Compound & Space group & Case & experiment & Theory & Remark & Result \\
\hline
Nb$_2$Cr & I4/mmm, No. 139 & neutral Nb antisite on the Cr site, 27-atom cell & - & DFT-HSE06 & - & density of states within about 0.4 eV of the Fermi level 0.827 states/eV per atom \\
Ba3CaRu2O8Cl & C2/m & close pair & - & PET-OMat-S (machine-learned potential) & - & interaction energy of the pair (negative for attraction) -0.580 eV \\
MgIr$_2$In & Fm$\bar{3}$m, No. 225 & Cd dopant on a Mg site, 1 in 8 & - & r2SCAN+SOC & - & density of states within about 0.4 eV of the Fermi level 0.362 states/eV per atom \\
CaAu$_2$Ge$_2$ & I4/mmm, No. 139 & - & - & vdW-DF & - & density of states within about 0.4 eV of the Fermi level 0.311 states/eV per atom \\
CaMg$_3$ & P6$_3$/mmc, No. 194 & (10$\bar{1}$0) face, 11.7 Å film & - & optB88-vdW & - & work function 3.04 eV \\
Al$_3$PAs$_2$ & P6$_3$mc, No. 186 & (10$\bar{1}$0) face, 10.3 Å film & - & vdW-DF-cx & doubtful: it includes the strain energy of another functional's geometry & surface energy 0.87 J/m2 \\
CoPt & P4/nmm, No. 129 & (001) face, 14.4 Å film & bulk CoPt (phase not stated): band gap 0 eV (metallic, no gap) & HSE12s & - & calculated band gap 0.00 eV \\
InPd$_4$Sb$_3$ & Imm2, No. 44 & (100) face, 8.1 Å film & - & rMS-RPBEl & - & work function 4.43 eV \\
NiFe & P4/nmm & - & NiFe (tetrataenite, P4/mmm): density 8.28 g/cm³ & DFT-PBEsol & - & lattice constant a 2.453 Å; lattice constant c 7.193 Å; density 8.792 g/cm³; mean distance to the nearest neighbour 2.453 Å; shortest distance between two atoms 2.453 Å \\
wakefieldite (YVO$_4$) & - & Ru dopant on a vanadium site, 1 in 6 & - & r2SCAN-L & - & net spin moment of the cell 1 μB; largest spin moment on one atom 0.649 μB \\
SrAuP & I4$_1$md, No. 109 & (100) face, 4.3 Å film & - & r2SCAN+D3(BJ) & - & surface energy 1.06 J/m2 \\
Mg$_2$LaSnGe & I4mm, No. 107 & - & - & DFT-r2SCAN & - & formation energy -0.58 eV/atom \\
Hf$_4$ZrS$_9$Te & P3m1, No. 156 & - & - & r2SCAN+D3(BJ) & - & density of states within about 0.4 eV of the Fermi level 0.190 states/eV per atom \\
Zr$_4$Ti$_3$N$_7$ & P$\bar{1}$, No. 2 & Mo dopant on a Ti site (site 2 of 2), 1 in 6 & - & DFT-HSE06 & - & density of states within about 0.4 eV of the Fermi level 0.277 states/eV per atom \\
SrLaCoH6 & F-43m & (110) surface, 5.1 Å film & - & DFT-HSE06 & doubtful & calculated band gap 0.52 eV \\
AgZn$_2$BO$_4$ & I$\bar{4}$2m, No. 121 & (100) face, 9.5 Å film & - & DFT-HSE06 & - & calculated band gap 2.14 eV \\
RbAgH$_2$Br$_4$ & I222, No. 23 & (100) face, 9.2 Å film & - & DFT-r2SCAN & - & electron affinity 3.10 eV \\
MgZn$_4$S$_3$Te$_2$ & Cm, No. 8 & neutral Te vacancy (next to 3 Mg and 1 Zn), 30-atom cell, from the pure elements & - & DFT-PBEsol & - & formation energy 1.63 eV \\
EuCuGa$_2$ & Cmcm, No. 63 & - & - & DFT-r2SCAN & - & bulk modulus 62 GPa \\
Zr$_4$PtAg & P4/mmm, No. 123 & neutral Pt antisite on the Ag site, 24-atom cell, from the pure elements & - & DFT-r2SCAN & - & formation energy -1.88 eV \\
Zr2O & Pnnm & (010) surface, 8.5 Å film & - & HSEsol & - & density of states within about 0.2 eV of the Fermi level 0.852 states/eV per atom \\
Ge$_8$S$_3$SeTe$_4$ & P1, No. 1 & neutral F at an interstitial site, 32-atom cell & - & vdW-DF3-opt2 & - & calculated widest gap near the Fermi level 0.539 eV; calculated gap between filled and empty levels 0.000 eV \\
WMoS3Se & - & Br substituting for Se in a sheet, 1 in 6 & - & r2SCAN+rVV10+SOC & doubtful & substitution energy 1.24 eV \\
Y$_2$SiSe & R$\bar{3}$m, No. 166 & (10$\bar{1}$0) face, 4.7 Å film & - & DFT-HSE06 & - & density of states within about 0.2 eV of the Fermi level 0.387 states/eV per atom \\